DFT results

When Na$_{12}$Au$_2$CuAgO$_8$ (Amm2, #38) is calculated with AM05, the conduction-band effective mass is 1.00 m0.

We ran PBE+D3(BJ) on W$_3$S$_4$Se$_2$ (Cm, #8) and found that its conduction-band effective mass is 0.64 m0.

When Zn$_3$S$_2$Te (R3, #146) is calculated with DFT (PBEsol), the conduction-band effective mass is 0.15 m0.

We ran DFT-LDA on MgZnIn$_4$O$_8$ (F$\bar{4}$3m, #216) and found that its conduction-band effective mass is 0.22 m0.

We ran r²SCAN+D3(BJ) on a 2D slab of Sb$_6$SSe$_4$Te$_4$ (Cm, #8) (1 layer) and found that its conduction-band effective mass is 0.14 m0.

We ran rev-vdW-DF2 on a 2D slab of ordered Sn$_{0.25}$Ge$_{0.75}$Se (P2$_1$/m, #11) (2 layers) and found that its conduction-band effective mass is 0.20 m0.

We ran rev-vdW-DF2 on Sn$_2$Ge$_2$Se$_2$STe (Pm, #6) and found that its conduction-band effective mass is 0.30 m0.

We ran DFT-LDA on α-lead(II) oxide (P4/nmm, #129) and found that its conduction-band effective mass is 0.32 m0.

When a 2D slab of ordered GaTe$_{0.5}$S$_{0.5}$ (R3m, #160) (1 layer) is calculated with r²SCAN+D3(BJ), the conduction-band effective mass is 0.21 m0.

We ran r²SCAN+SOC on a 2D slab of bismuth telluroiodide (P3m1, #156) (2 layers) and found that its conduction-band effective mass is 0.28 m0.

We ran DFT (PBEsol) on HfSn$_5$C$_6$ (P31m, #157) (remark: doubtful) and found that its conduction-band effective mass is 0.42 m0.

We ran DFT (PBE) on Sn$_4$S$_6$TeSe (R3m, #160) (remark: doubtful: the gap is so narrow that the bands may be inverted) and found that its conduction-band effective mass is 0.40 m0.

We ran PBE+D3(BJ) on a 2D slab of Bi$_2$Sb$_2$SeTe$_5$ (Pm, #6) (2 layers) and found that its conduction-band effective mass is 0.09 m0.

When SnSi$_5$ (Pm, #6) is calculated with optB88-vdW (remark: doubtful: the gap is so narrow that the bands may be inverted), the conduction-band effective mass is 0.29 m0.

We ran PBE+D3(BJ) on antimony telluride (Pnma, #62) and found that its conduction-band effective mass is 0.20 m0.

We ran r2SCAN meta-GGA on Hg$_2$ZnCdTe$_4$ (I$\bar{4}$2m, #121) and found that its conduction-band effective mass is 0.04 m0.

When Li$_3$AgF$_4$ (Im$\bar{3}$m, #229) is calculated with DFT (PBE), the conduction-band effective mass is 0.54 m0.

We ran mBJ on Ga$_6$As$_5$N (P31m, #157) and found that its conduction-band effective mass is 0.11 m0.

When Sn$_2$Pb$_6$Se$_5$Te$_2$S (Pm, #6) is calculated with DFT (PBE) (remark: doubtful: the gap is so narrow that the bands may be inverted), the conduction-band effective mass is 0.13 m0.

When Sn$_2$SiHfO$_8$ (Pmmm, #47) is calculated with DFT (PBE), the conduction-band effective mass is 0.29 m0.

We ran r2SCAN meta-GGA on BaSrCaMoO$_6$ (F$\bar{4}$3m, #216) (remark: doubtful) and found that its conduction-band effective mass is 0.90 m0.

We ran DFT-LDA on MgCdZn$_2$SeS$_3$ (Cm, #8) and found that its conduction-band effective mass is 0.15 m0.

We ran rev-vdW-DF2 on a 2D slab of 3R-molybdenum disulfide (1 layer) and found that its conduction-band effective mass is 0.46 m0.

When Sn$_2$Ge$_2$Te$_3$S$_3$ (P2$_1$, #4) is calculated with GLLB-SC, the conduction-band effective mass is 0.45 m0.